First-principles data

When Ba2RuFeO6 (Fm-3m) (-0.75% uniaxial strain along [111]) is calculated with PET-OMat-S (machine-learned potential), the E(ε) − E(0) is 0.513 meV/atom and the σ (uniaxial, tension positive) is -1.715 GPa.

We ran MACE-MPA-0+D3(BJ) (machine-learned potential) on In3AlAs2Sb2 (No. 115) (+1.2% axial strain in the [100] direction) and found that its E(ε) − E(0) is 0.730 meV/atom and its σ (uniaxial, tension positive) is 0.652 GPa.

We ran EAM (force field) on Ta7Mo (No. 123) (+1% isotropic strain within the (001) plane) and found that its E(ε) − E(0) is 2.559 meV/atom and its avg. in-plane stress (+ = tension) is 2.317 GPa.

We ran Stillinger-Weber (force field) on CdHg3Zn3Te7 (No. 160) (-2.4% isotropic strain within the (0001) plane) and found that its E(ε) − E(0) is 9.528 meV/atom and its avg. in-plane stress (+ = tension) is -2.000 GPa.

We ran SevenNet-l3i5 (machine-learned potential) on Cu2Sb-type manganese aluminum germanide (No. 129) (-1.5% isotropic strain within the (001) plane) and found that its E(ε) − E(0) is 4.578 meV/atom and its avg. in-plane stress (+ = tension) is -3.327 GPa.

We ran PET-OMat-S (machine-learned potential) on manganese dioxide (No. 58) ((001)-plane biaxial strain: +1.5%, cell clamped out of plane) and found that its E(ε) − E(0) is 5.081 meV/atom and its avg. in-plane stress (+ = tension) is 5.296 GPa.

When Ti2Ta2Nb2C3 (No. 12) ((001)-plane biaxial strain: +1.5%, cell clamped out of plane) is calculated with SevenNet-0 (machine-learned potential), the E(ε) − E(0) is 8.466 meV/atom and the avg. in-plane stress (+ = tension) is 6.243 GPa.

When PbSnTeSe (No. 25) (-1.5% axial strain in the [100] direction) is calculated with PET-OMAD-S (machine-learned potential), the E(ε) − E(0) is 0.721 meV/atom and the σ (uniaxial, tension positive) is -0.530 GPa.

We ran MACE-MPA-0 (machine-learned potential) on Li2CaZrAs4 (No. 99) (-0.75% isotropic strain within the (110) plane) and found that its E(ε) − E(0) is 0.850 meV/atom and its avg. in-plane stress (+ = tension) is -0.964 GPa.

When Cu2CdSnTe4 (No. 121) (+3% [110] uniaxial strain, lateral dimensions fixed) is calculated with vdW-DF2, the E(ε) − E(0) is 5.037 meV/atom and the σ (uniaxial, tension positive) is 1.556 GPa.

When SnSb2Te4 (No. 166) (+1.5% [1-100] uniaxial strain, lateral dimensions fixed) is calculated with r2SCAN+rVV10, the E(ε) − E(0) is 1.688 meV/atom and the σ (uniaxial, tension positive) is 1.112 GPa.

We ran r2SCAN+D3(BJ) on 2H-tin disulfide (No. 164) (shear strain of +1.2% between the [1-100] and [11-20] directions) and found that its E(ε) − E(0) is 0.522 meV/atom and its shear stress σ_s is 0.602 GPa.